DFT results

According to r²SCAN + T-matrix and Boltzmann transport, carbon-site hafnium in 3C-silicon carbide (F-43m) (1E20 defects/cm3 of charge +2, Hf shifted off its lattice site (interstitial-like, adjacent vacancy), phonon scattering by carriers not included) (remark: this method missed its lab check on dopants that give free carriers; the defect's scattering is probably a little low; may not be converged in the phonon mesh) has a thermal conductivity (lattice part, 200 K) of 146 W m-1 K-1, a thermal conductivity (lattice part, 400 K) of 102 W m-1 K-1 and a thermal conductivity (lattice part, 600 K) of 80.9 W m-1 K-1.